Relaxed structures from a DFT study of a Ga vacancy near the interface of SiO2 on the polar faces of Al0.25Ga0.75N

They can include metastable forms and reference structures, such as a clean host or a free molecule. Learned potentials proposed many of the starting structures, and made any amorphous part.

A periodic cell (Al20Ga58H6N75O73Si33, charge -2, net moment 1 μB), relaxed in HSE06:
265
Lattice="11.4786 0 0 -0.4415 11.4701 0 0.8757 -0.6175 24.9292" pbc="T T T"
N 2.284 8.841 0.434
N 8.485 7.186 0.482
N 4.608 11.066 0.571
N 9.392 4.156 0.67
N 6.229 4.887 0.722
N 3.282 5.714 0.701
N 0.155 6.444 0.7
N 5.412 7.934 0.669
N 10.748 9.57 0.824
N 7.769 10.328 0.82
N 1.865 0.412 0.864
N 10.357 1.139 0.92
N 7.211 1.907 0.857
N 1.021 3.392 0.852
N 4.119 2.696 0.953
Ga 8.014 5.406 1.242
Ga 10.29 7.72 1.227
Ga 4.081 9.303 1.216
Ga 3.732 0.848 1.325
Ga 11.139 4.699 1.346
Ga 1.916 7.032 1.276
Ga 7.201 8.523 1.312
Al 1.04 10.063 1.296
Ga 6.777 0.088 1.355
Ga 8.993 2.393 1.415
Ga 2.776 3.977 1.436
Al 5.009 6.17 1.366
Al 9.471 10.855 1.432
Al 0.576 1.654 1.468
Ga 5.896 3.17 1.505
N 8.013 5.442 3.213
N 4.991 6.198 3.239
N 1.962 7.015 3.249
N 10.265 7.724 3.187
N 7.137 8.486 3.235
N 4.082 9.239 3.178
N 1.089 9.982 3.199
N 6.742 0.092 3.273
N 3.704 0.859 3.283
N 0.607 1.647 3.321
N 8.951 2.404 3.345
N 11.147 4.695 3.282
N 9.434 10.794 3.281
N 5.891 3.206 3.407
N 2.788 4.004 3.357
Ga 8.478 7.236 3.833
Ga 1.931 0.33 3.881
Ga 10.296 1.111 3.935
Ga 1.011 3.442 3.948
Ga 9.364 4.211 3.927
Al 6.296 4.98 3.918
Al 3.261 5.758 3.927
Ga 0.15 6.489 3.876
Al 5.393 7.981 3.888
Al 2.383 8.761 3.896
Ga 10.757 9.508 3.857
Ga 4.559 11.013 3.917
Ga 7.183 1.858 3.981
Ga 4.103 2.659 3.95
Ga 7.632 10.273 3.97
N 8.699 7.046 5.734
N 5.207 7.968 5.675
N 1.915 0.351 5.823
N 6.292 4.975 5.809
N 3.196 5.727 5.816
N 0.181 6.451 5.843
N 2.349 8.756 5.814
N 10.745 9.526 5.798
N 7.64 10.476 5.807
N 10.317 1.137 5.856
N 7.141 1.872 5.906
N 4.081 2.65 5.885
N 0.97 3.454 5.872
N 9.414 4.21 5.867
N 4.567 11.014 5.871
Ga 8.946 2.38 6.441
Al 11.154 4.701 6.445
Al 1.929 6.984 6.412
Al 4.165 9.226 6.423
Ga 1.024 10.036 6.432
Ga 9.356 10.782 6.418
Al 6.765 0.062 6.457
Ga 3.688 0.835 6.467
Ga 0.589 1.637 6.451
Ga 5.86 3.201 6.489
Ga 2.754 3.963 6.454
Ga 8.019 5.432 6.54
Ga 5.012 6.314 6.486
Ga 10.319 7.769 6.46
N 11.152 4.663 8.331
N 1.905 6.954 8.328
N 6.724 0.11 8.362
N 3.642 0.88 8.435
N 0.61 1.588 8.394
N 8.944 2.384 8.364
N 5.831 3.228 8.449
N 2.78 3.909 8.396
N 10.246 7.752 8.387
N 4.146 9.22 8.353
N 1.022 10.085 8.408
N 9.398 10.773 8.362
N 8.005 5.423 8.475
N 5.026 6.228 8.498
N 7.098 8.445 8.687
Ga 10.267 1.093 8.938
Al 4.092 2.675 8.936
Ga 0.087 6.46 8.922
Ga 2.365 8.76 8.88
Ga 7.599 10.218 8.924
Al 1.906 0.369 8.97
Ga 7.175 1.893 9.003
Ga 1.003 3.391 9.019
Ga 9.382 4.159 9.012
Ga 3.261 5.677 9.019
Ga 10.704 9.526 9.007
Ga 4.55 11.01 8.986
Al 6.287 4.955 9.139
Ga 8.454 7.247 9.096
Al 5.415 7.997 9.136
N 10.272 1.124 10.85
N 4.059 2.7 10.792
N 0.133 6.479 10.845
N 2.314 8.698 10.84
N 1.915 0.372 10.925
N 9.41 4.1 10.93
N 7.651 10.324 10.894
N 7.231 1.912 10.955
N 0.97 3.308 10.968
N 3.177 5.712 11.023
N 10.737 9.56 11.006
N 4.496 10.998 10.995
N 6.291 4.928 11.111
Al 1.851 6.95 11.138
N 8.54 7.208 11.072
N 5.286 8.06 11.171
Ga 3.722 0.936 11.321
Ga 1.059 10.032 11.349
Ga 6.758 0.113 11.504
Al 0.508 1.547 11.515
Al 8.992 2.364 11.532
Ga 11.174 4.672 11.5
Ga 9.373 10.837 11.461
Ga 5.809 3.079 11.585
Ga 7.191 8.544 11.587
Ga 2.722 3.882 11.652
Ga 8.143 5.402 11.682
Ga 10.303 7.725 11.728
Al 3.919 9.304 11.682
Ga 4.952 6.224 11.805
O 11.712 0.982 13.144
O 5.198 2.102 13.088
O 9.305 2.146 13.23
H 2.768 3.758 13.179
O 11.373 5.139 13.243
H 10.624 7.879 13.228
O 2.87 9.567 13.173
O 6.909 -0.086 13.281
O 8.689 5.224 13.411
O 7.539 8.92 13.385
O 4.969 6.075 13.647
O 9.084 11.054 13.7
Si 10.295 1.087 13.915
Si 7.511 10.401 13.982
Si 10.089 5.228 14.191
Si 5.3 2.309 14.681
Si 3.099 9.25 14.762
O 6.433 3.474 14.89
O 3.366 7.686 14.941
Si 4.21 6.318 15.037
O 4.416 10.098 15.071
O 3.808 2.679 15.207
O 10.111 6.547 15.18
O 10.229 4.014 15.252
O 3.058 5.189 15.275
O 10.65 1.457 15.454
O 7.001 10.468 15.533
O 5.742 1.055 15.595
O 1.222 3.189 15.694
Si 2.751 3.71 15.843
O 1.879 9.569 15.803
Si 5.487 10.957 15.895
Si 11.128 2.926 15.994
O 7.824 5.558 16
Si 7.207 4.044 16.18
Si 9.008 6.658 16.331
O 5.168 6.444 16.384
O 8.67 8.248 16.571
O 10.92 9.684 16.688
O 8.242 2.965 16.793
Si 0.985 9.416 17.151
O 6.066 4.192 17.327
O 3.025 3.775 17.418
Si 9.48 9.394 17.395
O 5.103 10.635 17.426
O 10.727 3.011 17.578
O 8.588 10.72 17.708
Si 5.684 5.703 17.751
O 9.555 6.191 17.784
O 1.09 7.965 17.924
Si 9.188 2.937 18.114
O 1.469 10.561 18.216
O 7.002 6.253 18.576
Si 3.172 4.616 18.762
O 4.452 5.614 18.783
O 9.006 1.574 18.941
O 1.881 5.571 18.947
O 9.902 8.907 18.885
Si 5.461 -0.407 18.971
Si 8.528 5.765 18.962
Si 8.524 0.046 19.051
O 4.524 0.914 19.129
O 8.716 4.155 19.092
O 6.958 0.028 19.337
Si 1.432 7.088 19.27
Si 1.726 -0.362 19.741
O 3.394 3.446 19.84
O 4.51 9.759 19.814
O 2.129 1.187 19.951
O 2.67 7.837 19.983
Si 3.607 1.868 20.086
Si 10.015 9.834 20.215
O 11.234 10.878 20.164
O 8.994 6.487 20.321
O 11.652 6.882 20.294
O 8.717 10.766 20.338
Si 3.316 9.124 20.719
O 2.185 10.275 20.783
Si 10.268 7.121 21.092
O 10.155 8.715 21.346
O 4.351 1.9 21.507
O 5.764 -0.258 22.112
O 3.646 8.66 22.24
Si 5.241 1.162 22.612
O 10.141 6.472 22.597
O 6.156 8.635 23.144
O 5.356 4.2 23.213
O 1.564 7.315 23.232
O 11.481 4.284 23.277
O 2.763 4.717 23.316
O 6.439 1.944 23.366
O 10.217 1.929 23.351
O 8.78 4.094 23.359
O 7.414 6.269 23.385
O 8.196 -0.563 23.544
O 1.543 0.876 23.497
O 4.689 6.611 23.527
O 8.745 8.345 23.535
Ga 6.013 10.367 23.542
Si 2.699 8.386 23.556
O 2.019 9.876 23.647
O 10.325 10.368 23.605
O 4.111 0.679 23.739
Ga 7.018 3.72 23.727
Ga 1.2 5.573 23.688
Si 8.964 6.764 23.684
Si 10.209 3.466 23.788
Si 4.209 5.081 23.838
Si 6.157 7.239 23.833
Ga 11.276 0.603 23.886
Si 2.71 -0.05 24.043
Si 8.858 9.867 23.992
H 11.576 9.052 24.736
H 8.049 1.263 24.763
H 1.924 2.753 24.759
H 5.082 2.116 24.872

A periodic cell (Al20Ga58H6N75O73Si33, charge -3), relaxed in HSE06:
265
Lattice="11.4786 0 0 -0.4415 11.4701 0 0.8757 -0.6175 24.9292" pbc="T T T"
N 2.279 8.841 0.429
N 8.483 7.189 0.48
N 4.603 11.066 0.569
N 9.387 4.156 0.661
N 6.227 4.887 0.715
N 3.279 5.713 0.696
N 0.152 6.442 0.695
N 5.409 7.933 0.665
N 10.744 9.572 0.819
N 7.766 10.328 0.812
N 1.859 0.41 0.862
N 10.352 1.138 0.918
N 7.207 1.906 0.854
N 1.017 3.391 0.853
N 4.116 2.695 0.953
Ga 10.285 7.72 1.242
Ga 4.078 9.301 1.219
Ga 3.727 0.848 1.332
Ga 8.013 5.409 1.256
Ga 1.91 7.029 1.283
Ga 7.204 8.519 1.329
Al 1.034 10.06 1.305
Ga 6.775 0.087 1.36
Ga 8.989 2.397 1.42
Ga 2.772 3.977 1.44
Ga 11.132 4.7 1.352
Al 5.007 6.169 1.367
Al 9.466 10.853 1.438
Al 0.57 1.653 1.474
Ga 5.894 3.172 1.508
N 8.005 5.434 3.203
N 4.988 6.196 3.234
N 1.96 7.013 3.248
N 10.266 7.724 3.181
N 7.133 8.48 3.232
N 4.075 9.241 3.174
N 1.085 9.982 3.201
N 6.734 0.09 3.272
N 3.696 0.86 3.284
N 0.6 1.645 3.323
N 8.945 2.401 3.344
N 11.14 4.694 3.281
N 9.426 10.789 3.281
N 5.884 3.203 3.405
N 2.784 4.004 3.358
Ga 1.923 0.326 3.886
Ga 10.284 1.105 3.941
Ga 9.353 4.217 3.944
Al 6.299 4.982 3.921
Al 3.261 5.76 3.932
Ga 0.136 6.49 3.895
Ga 8.482 7.222 3.929
Al 5.397 7.982 3.887
Al 2.379 8.756 3.899
Ga 10.745 9.496 3.862
Ga 4.553 11.012 3.917
Ga 7.179 1.856 3.984
Ga 4.1 2.661 3.955
Ga 1.003 3.444 3.95
Ga 7.62 10.253 3.978
N 5.169 7.973 5.664
N 1.908 0.346 5.828
N 6.295 4.977 5.806
N 3.204 5.724 5.82
N 0.205 6.437 5.848
N 8.637 7.101 5.758
N 2.337 8.757 5.816
N 10.734 9.513 5.798
N 7.621 10.51 5.802
N 10.311 1.119 5.858
N 7.128 1.879 5.907
N 4.078 2.65 5.889
N 0.97 3.447 5.872
N 9.418 4.167 5.872
N 4.553 11.018 5.871
Ga 0.576 1.635 6.441
Ga 8.941 2.375 6.436
Al 11.143 4.699 6.433
Al 1.925 6.977 6.409
Ga 10.236 7.723 6.415
Al 4.146 9.229 6.418
Ga 1 10.023 6.423
Ga 9.343 10.761 6.407
Al 6.749 0.077 6.453
Ga 3.678 0.838 6.464
Ga 5.863 3.22 6.486
Ga 2.75 3.964 6.45
Ga 8.056 5.505 6.491
Ga 5.028 6.317 6.475
N 11.145 4.658 8.326
N 1.903 6.95 8.334
N 4.133 9.221 8.35
N 6.707 0.116 8.361
N 3.631 0.88 8.441
N 0.597 1.59 8.387
N 8.932 2.379 8.365
N 2.774 3.907 8.397
N 10.237 7.742 8.372
N 1.007 10.081 8.406
N 9.381 10.772 8.357
N 5.822 3.231 8.452
N 7.999 5.421 8.46
N 5.022 6.229 8.495
N 7.08 8.455 8.739
Al 1.887 0.369 8.947
Ga 10.254 1.093 8.923
Al 4.086 2.678 8.934
Ga 0.073 6.459 8.901
Ga 2.354 8.759 8.866
Ga 7.582 10.226 8.913
Ga 7.165 1.896 8.998
Ga 0.993 3.392 9.009
Ga 9.367 4.163 8.994
Ga 3.261 5.674 9.011
Ga 10.679 9.508 8.97
Ga 4.542 11.005 8.98
Al 6.291 4.961 9.124
Ga 8.444 7.242 9.061
Al 5.398 7.994 9.135
N 10.262 1.127 10.841
N 4.051 2.693 10.797
N 0.124 6.476 10.834
N 2.3 8.704 10.833
N 1.889 0.369 10.902
N 9.402 4.099 10.924
N 7.631 10.338 10.892
N 7.221 1.913 10.953
N 0.964 3.307 10.964
N 3.17 5.71 11.024
N 10.707 9.552 10.978
N 4.481 10.99 10.997
N 6.284 4.931 11.11
Al 1.842 6.949 11.113
N 8.531 7.203 11.059
N 5.271 8.053 11.168
Ga 3.694 0.92 11.269
Ga 1.021 10.027 11.277
Ga 9.359 10.838 11.422
Ga 6.74 0.119 11.507
Al 0.494 1.548 11.503
Al 8.982 2.365 11.524
Ga 11.166 4.674 11.485
Ga 7.183 8.543 11.55
Ga 5.806 3.084 11.581
Ga 2.713 3.881 11.65
Ga 8.14 5.405 11.674
Ga 10.288 7.72 11.707
Al 3.91 9.287 11.683
Ga 4.946 6.224 11.801
O 11.705 0.981 13.134
O 5.239 2.142 13.109
O 9.298 2.147 13.226
H 2.762 3.756 13.179
O 11.374 5.132 13.235
H 10.619 7.879 13.207
O 2.92 9.473 13.197
O 6.896 -0.084 13.286
O 8.692 5.233 13.411
O 7.528 8.922 13.362
O 4.964 6.105 13.653
O 9.073 11.057 13.718
Si 10.287 1.084 13.907
Si 7.503 10.397 13.97
Si 10.094 5.231 14.184
Si 5.332 2.334 14.695
Si 3.121 9.247 14.792
O 6.446 3.512 14.923
Si 4.246 6.318 15.065
O 3.451 7.714 15.082
O 4.365 10.197 15.102
O 3.833 2.685 15.222
O 10.124 6.549 15.18
O 10.243 4.022 15.255
O 3.076 5.2 15.285
O 10.662 1.463 15.444
O 6.991 10.45 15.525
O 5.799 1.095 15.622
O 1.242 3.194 15.69
Si 2.771 3.717 15.843
O 1.859 9.555 15.791
Si 5.5 10.988 15.904
Si 11.146 2.928 15.982
O 7.857 5.547 16.034
Si 7.239 4.036 16.213
Si 9.034 6.657 16.342
O 5.225 6.388 16.401
O 8.675 8.243 16.579
O 10.914 9.692 16.701
O 8.279 2.947 16.799
Si 0.982 9.416 17.148
O 3.043 3.781 17.42
O 6.122 4.163 17.389
Si 9.474 9.394 17.404
O 5.146 10.651 17.442
O 10.762 3.003 17.574
O 8.574 10.716 17.721
Si 5.723 5.676 17.785
O 9.591 6.202 17.797
O 1.085 7.971 17.932
Si 9.227 2.928 18.118
O 1.48 10.565 18.205
O 7.036 6.244 18.605
Si 3.188 4.618 18.767
O 4.479 5.603 18.804
O 1.901 5.581 18.94
O 9.894 8.903 18.892
Si 5.479 -0.393 18.984
O 9.046 1.568 18.952
Si 8.567 5.762 18.974
Si 8.534 0.05 19.068
O 4.529 0.92 19.127
O 8.763 4.152 19.092
Si 1.447 7.095 19.272
O 6.97 0.059 19.366
Si 1.733 -0.362 19.73
O 3.39 3.447 19.844
O 4.525 9.77 19.82
O 2.133 1.187 19.942
O 2.693 7.845 19.969
Si 3.609 1.869 20.087
O 11.239 10.878 20.145
Si 10.025 9.831 20.22
O 9.029 6.48 20.333
O 11.679 6.88 20.307
O 8.726 10.761 20.351
Si 3.329 9.129 20.721
O 2.191 10.275 20.771
Si 10.297 7.12 21.111
O 10.188 8.716 21.348
O 4.354 1.898 21.506
O 5.756 -0.263 22.118
O 3.647 8.659 22.239
Si 5.238 1.159 22.617
O 10.155 6.478 22.613
O 6.155 8.633 23.139
O 5.353 4.196 23.207
O 1.567 7.313 23.222
O 10.223 1.931 23.338
O 8.776 4.084 23.34
O 11.479 4.284 23.266
O 2.762 4.722 23.306
O 6.439 1.943 23.361
O 7.42 6.273 23.381
O 8.191 -0.563 23.535
O 1.539 0.873 23.489
O 4.694 6.607 23.519
O 8.749 8.351 23.518
Si 2.696 8.387 23.558
O 2.019 9.879 23.633
Ga 6.01 10.364 23.551
O 10.319 10.375 23.59
O 4.103 0.685 23.737
Ga 7.017 3.722 23.731
Ga 1.197 5.571 23.693
Si 8.967 6.774 23.692
Si 10.207 3.467 23.783
Si 4.208 5.08 23.836
Si 6.159 7.239 23.834
Ga 11.273 0.606 23.892
Si 2.705 -0.05 24.045
Si 8.856 9.871 23.99
H 11.573 9.054 24.731
H 8.045 1.261 24.761
H 1.918 2.751 24.76
H 5.076 2.117 24.872
